Simulation summary

Co2PtSi4Ti in Pm, no. 6, 10 GPa by revPBE -> V/N 13 Å³/atom